Calculated properties

crystal & symmetry & case & theory & remark & result & measured \\
\hline
Ta3Au4N2 & P6_3/mmc & - & r²SCAN & - & volume per atom 14.6 Å³ per atom & - \\
Ba2Bi3SbO12 & P-31m & - & r2SCAN+rVV10 & - & crystallographic density Dx 6.65 g cm⁻³; energy above the convex hull of competing phases 8 meV atom⁻¹; energy of cohesion 4.38 eV/atom & - \\
Ti2AuN & Cmcm & (150) slab & r²SCAN & - & surface formation energy 1.76 J/m² & - \\
LaAlWO6 & P-31c & - & r²SCAN & - & crystallographic density Dx 6.43 g cm⁻³; energy above the convex hull of competing phases 40 meV atom⁻¹; energy of cohesion 6.69 eV/atom & - \\
Rh5CuIn6 & P-3m1 & (11-20) slab & r²SCAN & on (11−20), next to Rh & dissociation barrier of adsorbed H2 (r2SCAN) 0.02 eV; energy of the H2 dissociation transition state with the r2SCAN functional -0.45 eV; energy of dissociatively adsorbed H2 with adjacent fragments, using the r²SCAN functional -0.51 eV & - \\
Mg2HfTiO6 & R3 & - & r²SCAN & - & high-frequency dielectric constant ε∞ (r2SCAN) 4.07 & - \\
SnSO4 & I4_1/amd & - & HSE06 & - & theoretical min. direct gap 5.27 eV; theoretical SOC-corrected band gap 5.17 eV; crystallographic density Dx 4.09 g cm⁻³; energy above the convex hull of competing phases 90 meV atom⁻¹ & SnSO4 (Pnma): density = 4.18 g/cm³ (given as specific gravity) \\
ScTaAl2 & P4/mmm & - & r²SCAN & the magnetic order is undecided & largest atomic magnetic moment 0.36 Bohr magnetons; magnetisation μ0M 0.00 T; unsigned degree of spin polarisation at EF 0.00 %; energy of the lowest non-ferromagnetic order relative to the ferromagnetic state -1 meV per magnetic atom & - \\
CaNb2O4 & Cmm2 & - & HSE06 & - & theoretical min. direct gap 2.43 eV & - \\
VFe4Co3 & R-3m & (10-11) slab & r²SCAN & - & surface formation energy 2.56 J/m² & - \\
Nb4W4CuHg & C2/m & - & r²SCAN & - & volume per atom 16.9 Å³ per atom & - \\
LiYH4 & I4_1/a & - & r2SCAN+U ΔSCF, scaled to measurement & in a strongly distorted host & estimated lowest 4f→5d absorption energy of Ce³⁺ 2.43 eV & - \\
LiSn2O3(OH)3 & Cm & (001) slab & r2SCAN+rVV10 & - & surface formation energy 0.76 J/m² & - \\
InI & Cmcm & (010) slab & r2SCAN+rVV10 & - & ionization energy 4.66 eV & - \\
MnGa3Nb11WO36 & P1 & - & r²SCAN & - & K0 102 GPa & - \\
Mo2O3 & Ia-3 & - & r2SCAN+U & - & theoretical min. direct gap 2.45 eV & - \\
AgCu2PSe4 & I-42m & - & derived from HSE06, and from the study of doping limits (r2SCAN, against HSE06's band edges) & - & width of the Fermi-level window between the doping limits 1.20 eV & - \\
GeB2O4 & Pbcn & - & HSE06 & - & theoretical bandgap 4.30 eV & - \\
Sc3Zr4Ir4Cu3Sn3Sb4 & C2 & - & r²SCAN & - & heat of formation -0.85 eV/atom & - \\
Tm3Ni6Zn2 & Im-3m & NM calculation & r²SCAN & - & crystallographic density Dx 9.85 g cm⁻³; DOS(EF) 0.395 per eV per atom & - \\
CsAgHfTeSe2 & Cmcm & - & r2SCAN+rVV10 & - & heat of formation -1.09 eV/atom & - \\
CsCuThSeS2 & Cmcm & - & r²SCAN & - & crystallographic density Dx 5.34 g cm⁻³; energy of cohesion 4.82 eV/atom & - \\
K3BiO & C2/m & hydrogen at an interstitial site & the study of a defect (r2SCAN+rVV10, against HSE06's band edges) & - & defect formation energy at mid-gap under the most favorable growth conditions 1.24 eV & - \\
Ba35GdGe16O4 & P4/m & - & r²SCAN & - & crystallographic density Dx 5.11 g cm⁻³; energy above the convex hull of competing phases 45 meV atom⁻¹; energy of cohesion 3.58 eV/atom & - \\